{"compound": "Sc3Pt2(10-10) surface", "space_group": "P-3m1, no. 164", "system": "15.7 Å thick film", "method": "WC", "remark": "doubtful: it includes the strain energy of another functional's geometry", "surface energy [J/m2]": 1.82}